Simulation summary

Within RPBE//rev-vdW-DF2, CH₃CH₂CHCH₂* → CH₃CHCHCH₂* + H* on Ir(111) (remark: not checked against measurements) is found to have a reaction energy (each species adsorbed separately) of -0.18 eV.
The reaction OH* + EtSH → SEt* + H2O (EtSH = ethanethiol) on methylated amorphous SiO2 (a model of SiOCH), with 2.8 Si-CH3 and 1.4 OH per nm² (1.45 nm² cell) was studied in r2SCAN+rVV10 (remark: one patch of a glass that a learned potential made; the slab may have a lower form), where its length of the new Si-S bond in the product equals 2.10 Å.
Within PBEsol on HSE06 geometries, a Mn_Si center in Si (charge 0, spin 3/2, about C3v symmetry, nucleus: Si with 3 Si at 2.33 to 2.36 Å and 1 Mn at 2.48 Å, 2.48 Å from the atom with the most spin, mean of 3 alike) (remark: may be spin-contaminated; the isotropic part lacks core polarization) is found to have an isotropic ²⁹Si hyperfine coupling a of 31.1 MHz and an axial ²⁹Si hyperfine coupling b (A∥ = a + 2b) of 4.42 MHz.
Within HSE06 on r2SCAN geometries, a Ga atom (neighbours O at 1.85, 1.86, 1.89 and 2.07 Å; H at 1.84 Å; nearest metal Zn at 2.94 Å; 1.84 Å from the defect) at an O vacancy holding one H (charge 0; as H on metal; the missing O was bonded to 1 In and 2 Ga; nearest metals In at 1.8 Å, Ga at 1.9 Å, Ga at 2.4 Å, Zn at 2.8 Å and In at 3.0 Å) in a-InGaZnO (In:Ga:Zn = 2:3:1) (remark: a learned potential made the glass; this form is never the stable one in HSE06) is found to have a net s spin on the atom (in its PAW sphere) of 0.010 electrons, a net p spin on the atom (in its PAW sphere) of 0.019 electrons and a net d spin on the atom (in its PAW sphere) of 0.014 electrons.
Within r2SCAN on HSE06 geometries, a Sb_Zn center in ZnO (charge +2, spin 1/2, about C3v symmetry, nucleus: O with 1 Sb at 1.99 Å and 3 Zn at 2.08 to 2.10 Å, 1.99 Å from the atom with the most spin, mean of 3 alike) (remark: this charge is never the stable one; in a test radical the isotropic part was over 25% off the all-electron value) is found to have an isotropic ¹⁷O hyperfine coupling a of -121 MHz and an axial ¹⁷O hyperfine coupling b (A∥ = a + 2b) of -22.6 MHz.
Within r²SCAN, Co_W at the (110) stacking fault in WSi₂ in I4/mmm (1/4[1-11] translation across the fault plane) is found to have a Bader charge of Co (on the site nearest the fault plane) of -0.23 e, a distance from Co to its nearest atom (on the site nearest the fault plane) of 2.348 Å, a Bader charge of Co (far from the fault) of 0.01 e, a distance from Co to its nearest atom (far from the fault) of 2.584 Å and a relaxation volume (far from the fault) of -2.8 Å³.
Within rev-vdW-DF2, the reaction CH2N* → HCN* + H* on Si-terminated C54-TiSi2(111) (remark: not checked against measurements) is found to have a reaction energy (each species adsorbed separately) of 0.12 eV.
Within ωB97M-V//ωB97X-D3(BJ), the gas-phase dissociation Hf(OMe)4(NHMe2)⁺ (in loosely held pieces) → Hf(OMe)4⁺ + HNMe2 (remark: not checked against measurements; DFT may falsely share the charge between the ion's pieces) is found to have a dissociation energy at 0 K of 2.06 eV.
Within r2SCAN+rVV10, the reaction Si-O + HCl → Si-Cl + H-O of one molecule with one Si-O bond in phosphosilicate glass with one P to eight Si (modelled as Si32P4O74) (at one 1.62 Å bond picked as typical, with the attacked Si bonded to 4 O, and the leaving O to 2 Si at an angle of 141° to the bond, in the product) (remark: the glass is a bond-switching model; other bonds change too) is found to have a distance from the attacked Si to the leaving O of 3.56 Å, a distance from the attacked Si to the molecule's Cl of 2.23 Å, a distance from the molecule's Cl to the transferred H of 3.75 Å and a distance from the leaving O to the transferred H of 0.97 Å.
Within LAK on r2SCAN geometries, an O atom (bonded to 2 Ga and 2 Zn at 1.87 to 2.03 Å) in amorphous In-Ga-Zn oxide (In:Ga:Zn = 1:1:2) (defect-free, quenched sample 1) (remark: such values missed their lab check; a learned potential made the glass) is found to have a quadrupole coupling C_Q of ¹⁷O of 3.15 MHz.
Within transition-state theory on optB88-vdW//r2SCAN+rVV10, the reaction Ru(dmpd)2 → C14H21Ru* + H* (by C-H scission; Ru(dmpd)2 = bis(2,4-dimethylpentadienyl)ruthenium) on Mo(110) (clean surface) (at a gas pressure of 10 Pa, in a 1.12 nm² simulation cell) (remark: r2SCAN+rVV10 missed its lab check on sticking probabilities) is found to have a log10 of the reverse rate constant in s⁻¹ (250 °C) of -2.3 and a log10 of the reaction probability per collision (250 °C) of 0.0.
Within HSE06 on r2SCAN geometries, an In atom (bonded to 5 O at 2.07 to 2.18 Å) (the higher in coupling of 2 such) in a-InGaZnO (In:Ga:Zn = 3:1:2) (quenched structure 5, no defects) (remark: such values missed their lab check, which had only other elements; a learned potential made the glass) is found to have a quadrupole coupling C_Q of ¹¹⁵In of 215 MHz.
Within r2SCAN ΔSCF, an O atom (neighbours Ga at 1.88 Å (which has 4 O), In at 2.04 Å (4 O), In at 2.07 Å (5 O); 2.35 Å from the defect) at an O vacancy (charge +2; the missing O was bonded to 2 In and 1 Ga; nearest metals In at 2.1 Å, In at 2.5 Å, Ga at 2.6 Å, Ga at 3.2 Å and Zn at 3.6 Å) in low-density a-InGaZnO₄ model with ρ = 5.53 g·cm⁻³ (remark: not checked against measurements; a learned potential made the glass; includes a lasting rearrangement of the glass; without the cell's charged background, about 0.2 eV higher per unit of positive charge) is found to have a core-level O 1s binding-energy shift (relative to its element's mean in the defect-free film) of 0.57 eV.
an N dangling bond (backed by two Si) with S in place of the N near the interface of Si4O5N2 on Si(001) (in the amorphous Si₄O₅N₂, 3.7 Å away from interface 2) was studied in r²SCAN (remark: one site in one model; not checked against measurements), where its passivation reaction energy (negative if exothermic) exchanging atoms with orthorhombic S8 and N2 molecules (Fermi level at mid-gap of Si) equals -1.10 eV.
isolated Ti atom on a suspended pristine 1T-PtSe₂ monolayer (as adsorbed) was studied in r2SCAN+rVV10, where its Bader charge of Ti equals 1.64 e, its Hirshfeld moment of Ti equals 0.00 μB, its net spin moment equals 0 μB, its shortest Ti-Se distance equals 2.44 Å and its shortest Ti-Pt distance equals 2.60 Å.
Within GGA-PBEsol, perovskite CaTiO3 with 1 Al for Ti and 1 F for O in 8 formula units (lowest arrangement found, stress-free, space group P1) (remark: not checked against measurements) is found to have a lowest zone-center optical phonon (40-atom cell, no LO-TO splitting) of 80 cm-1 and a highest zone-center optical phonon (40-atom cell, no LO-TO splitting) of 805 cm-1.
A C atom (in C5H7O2; bonded to O and 2 C; one of 2 alike) of reacted acetylacetone (enol) (split into C5H7O2 (on In) and H (on O)) on clean bixbyite In₂O₃(111) surface (at a coverage of 0.56/nm²) was studied in r2SCAN ΔSCF on r2SCAN+rVV10 geometries (remark: other products may be lower; less sure, as electrons probably drifted into a level that the hole pulls down), where its core-level C 1s binding energy (from the vacuum level of the adsorbate-free surface, calibrated to one measured line) equals 292.25 eV.
Within r2SCAN-D4//ωB97X-D3(BJ), gaseous RuFCl2 (name: dichlorofluororuthenium) (remark: not checked against measurements) is found to have a vertical ionization energy of 9.63 eV, a vertical electron affinity of 2.54 eV, an adiabatic electron affinity of 3.12 eV and an anion vertical detachment energy of 3.74 eV.
Within optB88-vdW//r2SCAN+rVV10, the reaction Hf(NMe2)4 → C8H23HfN4* + H* (by C-H scission; Hf(NMe2)4 = tetrakis(dimethylamido)hafnium) at a full inhibitor layer of bis(dimethylamino)dimethylsilane (bound by SiMe2(NMe2)2 → SiC6H17N2* + ½ H2; 1.9 per nm²) on Ru(0001) (clean surface) (1.57 nm² supercell) (remark: not checked against measurements; the inhibitors move aside, over an unknown barrier) is found to have a transition-state energy (relative to the separated reactants) of 0.54 eV, an activation barrier (from the adsorbed state) of 1.43 eV, a shift of the transition-state energy by the inhibitor (inhibited less uninhibited surface, each at its best site) of 3.27 eV and a reaction energy (from the separated reactants to the adsorbed products) of -0.11 eV.
Within r2SCAN-D4//ωB97X-D3(BJ), gaseous TiCl(NMe2) (name: chloro(dimethylamido)titanium) (remark: not checked against measurements; a ground state's spin is unsure) is found to have an adiabatic electron affinity of 0.53 eV and an anion vertical detachment energy of 0.62 eV.
Within ωB97M-V//ωB97X-D3(BJ), gaseous GaCl(AsH3) (name: (arsine)chlorogallium) (remark: not checked against measurements) is found to have a vertical ionization energy of 9.20 eV, an adiabatic ionization energy of 8.45 eV, a vertical electron affinity of 0.08 eV, an adiabatic electron affinity of 0.23 eV and an anion vertical detachment energy of 0.37 eV.
diffusion of manganese in bulk copper was studied in GGA-PBEsol (remark: the same calculation in r2SCAN missed its lab check), where its migration barrier of the pair of substitutional Mn and a vacancy on Cu sites equals 0.78 eV.
Within harmonic transition-state theory on rev-vdW-DF2, the reaction Ta(NH3)I3* → Ta(NH2)(HI)I2* on N-terminated ε-TaN(10-11) (remark: this method missed its lab check on barriers; only an estimate, as no saddle converged) is found to have a log10 of the forward rate constant in s⁻¹ (200 °C) of -8.4, a log10 of the forward rate constant in s⁻¹ (300 °C) of -4.5, a log10 of the forward rate constant in s⁻¹ (400 °C) of -1.7 and a log10 of the backward rate constant in s⁻¹ (300 °C) of 6.7.
Within scalar-relativistic LDA, the Sr–Nb pair (neutral atoms, isolated) (most stable electronic state found, E = 0 for the dissociated atoms) (remark: not checked against measurements) is found to have an interaction energy (1.3 Å apart) of 54.27 eV, an interaction energy (1.4 Å apart) of 35.19 eV, an interaction energy (1.5 Å apart) of 22.42 eV, an interaction energy (1.6 Å apart) of 13.97 eV, an interaction energy (1.8 Å apart) of 4.807 eV and an interaction energy (2 Å apart) of 1.120 eV.
Within B2GP-PLYP-D3(BJ)//ωB97X-D3(BJ), electron-impact ion-pair formation of Li⁺ and Br⁻ from gas-phase LiBr (remark: not checked against measurements) is found to have a thermochemical threshold energy at 0 K of 6.35 eV.
Within DD-PBE0, interstitial O in amorphous In-Ga-Zn oxide (In:Ga:Zn = 4:1:1) (at a site where it rests at charge 0 as a peroxide ion, with O bonded to In at 2.16 Å, In at 2.18 Å, and O bonded to Zn at 2.07 Å, In at 2.32 Å, In at 2.40 Å) (remark: a learned potential made the glass; not checked against measurements, and a related check on crystals missed; a single hole may be bound too weakly; one site in one model) is found to have a transition level below conduction band (0/-1) of 0.82 eV, a transition level below conduction band (-1/-2) of 1.68 eV, a transition level above valence band (0/-1) of 2.30 eV and a transition level above valence band (-1/-2) of 1.44 eV.
A Te_O center in monoclinic HfO₂ (O site surrounded by 3 Hf atoms averaging 2.08 Å away, m_tot(q = +3) = 1 μB, m_tot(q = +2) = 0 μB, q = +3 not in its ground-state configuration) was studied in r²SCAN (remark: it has rearranged away from the named sites; one charge is never the lowest (negative U); such barriers missed their lab check, and real ones can be far lower), where its classical capture barrier from the configuration-coordinate curves (electron capture at charge +3) equals 1.70 eV and its Marcus capture barrier (electron capture at charge +3) equals 1.74 eV.
The reaction SiHCl3(g) + H* → SiHCl2* + HCl(g) (exchange with a surface group; the two bonds swap partners) at a surface Ge atom next to Si on H-covered Si(001)-2×1 (2.36 nm² cell) was studied in r2SCAN+rVV10 (remark: not checked against measurements), where its adsorption energy before reaction (negative if bound) equals -0.26 eV, its reaction energy (from the separated reactants to the separated products) equals 0.47 eV, its reaction energy (from the separated reactants to the adsorbed products, before desorption) equals 0.31 eV and its desorption energy of the gaseous product equals 0.16 eV.
HNMe2 adsorbed on bare AlN(10-10) (coverage 1.08 × 10¹⁴ cm⁻², molecular state) was studied in r2SCAN+rVV10 (remark: not checked against measurements), where its adsorption energy (negative if bound) equals -2.27 eV.
the gas-phase ion-pair formation e⁻ + AlH2(SiMe3) → AlH2⁻ + SiMe3⁺ + e⁻ was studied in r2SCAN-D4//ωB97X-D3(BJ) (remark: not checked against measurements), where its thermochemical threshold energy at 0 K equals 8.04 eV.
F_O in amorphous In-Ga-Zn-O (In:Ga:Zn = 3:2:1) (O site, originally CN = 4 with r(Ga–O) = 1.98, 2.11 Å and r(In–O) = 2.12, 2.19 Å) was studied in HSE06 (relaxed in HSE06) (remark: a learned potential made the glass; not checked against measurements; one site in one model), where its reaction energy of filling the O vacancy (negative if favourable) (from ½F2, charge 0 when empty and +1 when filled, Fermi level at the conduction band minimum) equals -4.20 eV.
Within scalar-relativistic MP2, the Cl–Xe pair (neutral atoms, isolated) (most stable electronic state found, E = 0 for the dissociated atoms) (remark: not checked against measurements) is found to have an interaction energy (0.4 Å apart) of 2998.6 eV, an interaction energy (0.45 Å apart) of 2186.7 eV, an interaction energy (0.5 Å apart) of 1645.9 eV, an interaction energy (0.6 Å apart) of 975.1 eV, an interaction energy (0.7 Å apart) of 590.4 eV and an interaction energy (0.8 Å apart) of 379.8 eV.